CoNi2CsO6 (space group No. 162), temperature: 300
functional: Boltzmann equation in r2SCAN+U
directionally averaged κL at room temperature (BTE, r2SCAN+U): 46.01 W/(m·K)
relative contribution of phonon coherences to the lattice thermal conductivity at room temperature (BTE, r2SCAN+U): 1 %